DFT results

Compound  Case  Method  Remark  Electron affinity (EA) [eV]
ZnBr2  neutral Zn-on-Br antisite in a sheet, 36-atom cell  HISS  doubtful  4.18